## diffusion of the Co self-interstitial along the Σ3 (112)[1-10] symmetric tilt grain boundary in fluorite CoSi2
r2SCAN results
remark: not checked against measurements; not relaxed in its magnetic state
defect segregation energy with respect to bulk CoSi2 (negative = bound): -0.27 eV

## diffusion of the Si vacancy along the coincidence interface of Si-terminated CoSi2(111) with bcc Ta(110), matched at 5:8 surface cells, rotated by 24.7°, Ta strained by 0.5% and -1.5%
r2SCAN results
remark: this method missed its lab check; an idealized interface
defect segregation energy with respect to bulk CoSi2 (negative = bound): -1.55 eV